DFT results

| Formula | Symmetry | System | Functional | Remark | Result |
|---|---|---|---|---|---|
| IrLa₂Ba | No. 166 | in the BaLa₂Co lattice | DFT (r2SCAN) | - | average DOS within approximately ±0.2 eV of the Fermi level 0.888 states/eV per atom; average band velocity magnitude at EF 3.346 10⁵ m/s |
| VHf2SSe5 | Cm | - | rev-vdW-DF2 | - | average DOS within approximately ±0.2 eV of the Fermi level 0.486 states/eV per atom; spin polarisation in the vicinity of the Fermi level 78.98 %; largest local magnetic moment (spin contribution) 1.157 Bohr magnetons |
| RuFe₂Cr | No. 139 | - | WC | doubtful | average DOS within approximately ±0.2 eV of the Fermi level 1.071 states/eV per atom; average band velocity magnitude at EF 3.476 10⁵ m/s; spin polarisation in the vicinity of the Fermi level -41.25 %; largest local magnetic moment (spin contribution) 1.074 Bohr magnetons |
| Zn₂CuBa | No. 63 | under uniaxial strain of +1.5% in the [100] direction | DFT (r2SCAN) | - | average DOS within approximately ±0.2 eV of the Fermi level 0.483 states/eV per atom; E_strained − E_unstrained 1.224 meV atom⁻¹; uniaxial stress (+ tensile, − compressive) 0.855 GPa |
| Li3Sn | Fm-3m | - | TM | - | average DOS within approximately ±0.2 eV of the Fermi level 0.312 states/eV per atom; average band velocity magnitude at EF 8.398 10⁵ m/s |
| MoVSe₄ | No. 8 | - | r2SCAN+D3(BJ) | - | average DOS within approximately ±0.2 eV of the Fermi level 0.578 states/eV per atom |
| NbSb | No. 198 | - | TM | - | average DOS within approximately ±0.2 eV of the Fermi level 0.780 states/eV per atom |
| FeCaGe₂ | No. 63 | - | DFT-PBEsol | - | average DOS within approximately ±0.2 eV of the Fermi level 0.819 states/eV per atom; largest local magnetic moment (spin contribution) 1.272 Bohr magnetons |
| PtRh₂Mg₆ | No. 164 | - | DFT-PBEsol | - | average DOS within approximately ±0.2 eV of the Fermi level 0.295 states/eV per atom; isotropic shear modulus μ (Hill approximation) 42.07 GPa; aggregate Young's modulus Y (VRH) 108.4 GPa; elastic tensor component C11 164.5 GPa; elastic tensor component C12 67.49 GPa; elastic tensor component C13 37.93 GPa |
| CrZr₆As₂ | No. 189 | - | DFT (r2SCAN) | - | average DOS within approximately ±0.2 eV of the Fermi level 0.816 states/eV per atom |
| MgCo₂RhSc₄ | No. 166 | in the Sc₄RhCo₂Zn lattice | DFT-PBEsol | - | average DOS within approximately ±0.2 eV of the Fermi level 0.447 states/eV per atom |
| NbBaSb₂ | No. 166 | - | HISS | - | average DOS within approximately ±0.2 eV of the Fermi level 0.574 states/eV per atom; average band velocity magnitude at EF 3.974 10⁵ m/s |
| GaZnNiRh | No. 216 | under biaxial strain of +1.2% in the (110) plane | DFT (r2SCAN) | - | average DOS within approximately ±0.2 eV of the Fermi level 0.480 states/eV per atom; average band velocity magnitude at EF 4.685 10⁵ m/s; E_strained − E_unstrained 2.880 meV atom⁻¹; average in-plane stress (σxx + σyy)/2 (tensile > 0) 3.031 GPa |
| La2Sc4Sb2S | Cm | - | BEEF-vdW | - | average DOS within approximately ±0.2 eV of the Fermi level 1.072 states/eV per atom |
| GaBaO₃ | No. 221 | - | DFT (r2SCAN) | - | average DOS within approximately ±0.2 eV of the Fermi level 1.124 states/eV per atom; isotropic shear modulus μ (Hill approximation) 47.51 GPa; aggregate Young's modulus Y (VRH) 128.4 GPa; elastic tensor component C11 221.1 GPa; elastic tensor component C12 104.9 GPa; elastic tensor component C44 41.51 GPa |
| In₃WMn₄ | No. 123 | - | DFT-PBEsol | - | average DOS within approximately ±0.2 eV of the Fermi level 0.874 states/eV per atom; spin polarisation in the vicinity of the Fermi level -50.89 %; largest local magnetic moment (spin contribution) 2.850 Bohr magnetons |
| Al₄Ir₃Pt | No. 229 | - | DFT (r2SCAN) | - | average DOS within approximately ±0.2 eV of the Fermi level 0.505 states/eV per atom |
| AuF2 | Cmce | - | rMGGAC | doubtful: a missing or small moment may come from starting with too little spin, or none | average DOS within approximately ±0.2 eV of the Fermi level 0.441 states/eV per atom |
| CdNiCe | No. 189 | - | DFT-PBEsol | - | average DOS within approximately ±0.2 eV of the Fermi level 1.739 states/eV per atom |
| CuAg | No. 166 | under uniaxial strain of +1.5% in the [0001] direction | DFT (LDA) | - | average DOS within approximately ±0.2 eV of the Fermi level 0.290 states/eV per atom; average band velocity magnitude at EF 12.15 10⁵ m/s |
| GaNiGe₂O₆ | No. 146 | in the NiGaPb₂O₆ lattice | TM | - | average DOS within approximately ±0.2 eV of the Fermi level 0.239 states/eV per atom; spin polarisation in the vicinity of the Fermi level -26.10 %; largest local magnetic moment (spin contribution) 1.608 Bohr magnetons |
| CrB-type tantalum monoboride | - | - | AM05 | - | average DOS within approximately ±0.2 eV of the Fermi level 0.214 states/eV per atom; average band velocity magnitude at EF 6.532 10⁵ m/s |
| Bi₂K₂RbHg₃ | No. 156 | - | DFT (r2SCAN) | - | average DOS within approximately ±0.2 eV of the Fermi level 0.323 states/eV per atom |
| Al₄CuNiRh₂ | No. 38 | pressurized to 5 GPa | r2SCAN-L | - | average DOS within approximately ±0.2 eV of the Fermi level 0.377 states/eV per atom |
| Ga₄Ni₅Mn | No. 123 | pressurized to 10 GPa | PBEsol+SOC | - | average DOS within approximately ±0.2 eV of the Fermi level 0.514 states/eV per atom; largest local magnetic moment (spin contribution) 3.373 Bohr magnetons; largest single-atom μ_orb (magnitude) 0.020 Bohr magnetons |
| CdPd5Zn2 | I4/mmm | on the lattice of CdAg5Zn2 | DFT (r2SCAN) | doubtful | average DOS within approximately ±0.2 eV of the Fermi level 0.369 states/eV per atom |
| Al₃CuAg₂Mo₂ | No. 99 | - | DFT (r2SCAN) | - | average DOS within approximately ±0.2 eV of the Fermi level 0.449 states/eV per atom; isotropic shear modulus μ (Hill approximation) 61.75 GPa; aggregate Young's modulus Y (VRH) 163.1 GPa; elastic tensor component C11 206.0 GPa; elastic tensor component C12 156.9 GPa; elastic tensor component C13 106.3 GPa |
| Ni₇Ru₃ | No. 12 | in the Fe₃Ni₇ lattice | DFT (r2SCAN) | doubtful: a control may not isolate what it is meant to, or may not be quite as described | average DOS within approximately ±0.2 eV of the Fermi level 1.514 states/eV per atom |
| Sc₄InC₂Pb | No. 187 | - | r2SCAN-L | - | average DOS within approximately ±0.2 eV of the Fermi level 0.358 states/eV per atom |
| Cs2IrF6 | Fm-3m | +3% biaxial strain in the (111) plane | AM05 | - | average DOS within approximately ±0.2 eV of the Fermi level 0.919 states/eV per atom; spin polarisation in the vicinity of the Fermi level -97.90 %; largest local magnetic moment (spin contribution) 0.699 Bohr magnetons |
| PdPtBa₄ | No. 12 | - | r2SCAN+rVV10 | - | average DOS within approximately ±0.2 eV of the Fermi level 0.469 states/eV per atom |
| MoWNbS₆ | No. 156 | under uniaxial strain of -3% in the [112̄0] direction | HSE06+D3(BJ) | - | average DOS within approximately ±0.2 eV of the Fermi level 0.213 states/eV per atom; E_strained − E_unstrained 11.51 meV atom⁻¹; uniaxial stress (+ tensile, − compressive) -7.752 GPa |